Calculated properties

Calculations on CrB-type yttrium monosilicide (No. 63) (r2SCAN structure, axes c < a < b) with PBEsol yield an areal ballistic conductance for transport normal to the (001) plane of 0.702 ×10¹⁵ S/m², an areal ballistic conductance for transport normal to the (100) plane of 0.199 ×10¹⁵ S/m², an areal ballistic conductance for transport normal to the (010) plane of 0.293 ×10¹⁵ S/m², an areal ballistic conductance for transport normal to the (110) plane of 0.217 ×10¹⁵ S/m², an areal ballistic conductance for transport normal to the (101) plane of 0.543 ×10¹⁵ S/m² and an areal ballistic conductance for transport normal to the (011) plane of 0.665 ×10¹⁵ S/m².
With HSE06, we obtain for Fe at the Ti position in anatase titania (charge +2, spin 2, about Cs symmetry, nucleus: O with 1 Fe at 1.84 Å and 2 Ti at 1.98 Å, 1.84 Å from the atom with the most spin) (remark: a lower, rearranged state exists) an isotropic hyperfine parameter a for ¹⁷O of -2.76 MHz, an anisotropic ¹⁷O hyperfine coupling constant b (A∥ = a + 2b) of -4.90 MHz, a ¹⁷O quadrupolar coupling constant CQ of -5.20 MHz, an electric field gradient asymmetry parameter of 0.55, a N↑ − N↓ in the atom's Voronoi cell of 0.010 electrons and a Ns↑ − Ns↓ in the atom's PAW sphere of 0.001 electrons.
Calculations on the etch step HF(g) → F (on 1 In and 1 Zn) + H (on 1 O) (HF splitting its H-F bond, starting over In and O) on pristine amorphous InGaZnO4 surface (1.16 nm² cell) with rev-vdW-DF2//r²SCAN+rVV10 (remark: not checked against measurements; one patch of a glass that a learned potential made) yield an initial-state adsorption energy E_ads (negative values indicate binding) of -0.70 eV and a reaction energy referenced to the separated reactants of -1.40 eV.
With LDA on r²SCAN+rVV10 geometries, we obtain for a shorted FeCAP made of (001)-oriented Pca21 Hf0.5Zr0.5O2 and W(110) electrodes (8 cation planes thick, ordered alloy, bcc W strained to fit the film, abrupt single-domain model, polarization counted from cubic fluorite, with 1/2 O removed and 1/2 F added for each outermost cation at its top interface, at the top electrode) (remark: the same calculation in r2SCAN+rVV10 missed its lab check; includes any change in the interface's bonding) an n-type Schottky barrier for P away from the electrode relative to P toward it of -0.31 eV.
With RPBE//rev-vdW-DF2, we obtain for CH3N(CH3)CH2CN(CH3)CH3* dissociation into CH3N(CH3)CH2C* and N(CH3)2* on the Al/Ni-terminated NiAl(110) surface (remark: not checked against measurements) an energy of reaction with all species adsorbed separately of -0.40 eV.
With PBEsol, we obtain for calcium-doped HfO2 in the polar Pca2_1 phase, Ca on 6.25% of cation sites with compensating V_O on 3.12% of O sites ((111) film at 0% biaxial strain, one quasi-random Hf30Ca2O62 cell, single domain, axis 1 the long one and 3 along the polarization as counted from fluorite) (remark: not checked against measurements) a stiffness matrix element C44 of 83 GPa, a stiffness matrix element C55 of 76 GPa and a stiffness matrix element C66 of 108 GPa.
Calculations on the saddle point for the gas-phase HfI4 + Si2H6 → Hf(SiH3)I3 + SiH3I silylation reaction (singlet path) with ωB97X-D3(BJ) yield an absolute frequency of the imaginary mode of 136 cm⁻¹, an internuclear distance R(Hf–Si) of the additional bond between the two reactant fragments of 2.82 Å, a Mayer bond order of the additional Hf–Si bond between the two reactants of 0.36, a hafnium–hydrogen interatomic distance (shorter additional reactant–reactant bond) of 2.16 Å, a bond order (Mayer) of the shorter extra hafnium–hydrogen bond joining the two reactants of 0.21 and a length of the longer additional bond between the reactants (Hf-H) of 2.57 Å.
Calculations on Ca/Ti co-substituted wurtzite GaN with cation-site fractions of 12.5% Ca and 12.5% Ti (stress-free, one quasi-random Ga36Ca6Ti6N48 cell, lowest unconstrained path found for polarization reversal in 48 formula units) with r²SCAN+rVV10 (remark: not checked against measurements) yield a ferroelectric switching barrier of 79.2 meV per formula unit.